Na2Sn2Br3Cl3 in R3 by r2SCAN+rVV10 -> shear modulus 4 GPa, Young's modulus 10 GPa
VS2 in I-4m2 by r²SCAN -> shear modulus 27 GPa, Young's modulus 68 GPa
Nb2B2C in P-3m1 by r²SCAN -> shear modulus 214 GPa, Young's modulus 520 GPa
Cs3KO in P63/mmc by r²SCAN -> shear modulus 2 GPa, Young's modulus 6 GPa
ZnTe2 in Pa-3 by r2SCAN+rVV10 -> shear modulus 21 GPa, Young's modulus 56 GPa
V3OsN in Pm-3m by r²SCAN -> shear modulus 81 GPa, Young's modulus 221 GPa
La8Pt3Te5 in R-3m by r²SCAN -> shear modulus 19 GPa, Young's modulus 50 GPa
Bi2ThO4F2 in C2/c by r²SCAN -> shear modulus 33 GPa, Young's modulus 70 GPa